Calculated properties

## Zr2TiMoZn2 [Cmmm]
SevenNet-0 (machine-learned potential) results
bulk modulus: 119 GPa

## V4CoNi4 [I4/mmm]
PET-OMat-S (machine-learned potential) results
bulk modulus: 200 GPa

## Ag₅HfMg₄ [P4/mmm, No. 123]
GGA-PBEsol results
bulk modulus: 80 GPa

## As₄HgIn₄Se [R3m, No. 160]
PET-OMat-S (machine-learned potential) results
bulk modulus: 47 GPa

## InMnScSe₃ [Cmcm, No. 63]
PET-OMat-S (machine-learned potential) results
remark: not the ground state
bulk modulus: 27 GPa

## Cd2GeSiP4 [I-4]
HSE06 hybrid DFT results
bulk modulus: 79 GPa

## Ga8N3As4Sb [P3m1]
GGA-PBEsol results
bulk modulus: 81 GPa

## In₂PdSc [C2/m, No. 12]
GGA-PBEsol results
remark: doubtful: it relaxed to a cell whose proportions differ from the given one's by over 8%
bulk modulus: 85 GPa

## Mo₂S₅Se₅W₃ [Cm, No. 8]
MACE-MPA-0+D3(BJ) (machine-learned potential) results
bulk modulus: 66 GPa

## CN₂Nb₃ [P2₁, No. 4]
MACE-MPA-0 (machine-learned potential) results
bulk modulus: 333 GPa

## AgBiIn₂Te₂ [I-4m2, No. 119]
PET-OMat-S (machine-learned potential) results
bulk modulus: 33 GPa

## Sc₃SiTe₂ [C2/m, No. 12]
PET-OMat-S (machine-learned potential) results
bulk modulus: 65 GPa

## SiY [Cmcm, No. 63]
MACE-MPA-0 (machine-learned potential) results
bulk modulus: 77 GPa

## CsK3Au4 [Im-3m]
AM05 results
bulk modulus: 15 GPa

## As₂BaIr [Cmcm, No. 63]
PET-OMAD-S (machine-learned potential) results
bulk modulus: 88 GPa

## BiCoZr₃ [P2₁/m, No. 11]
MACE-MPA-0 (machine-learned potential) results
bulk modulus: 79 GPa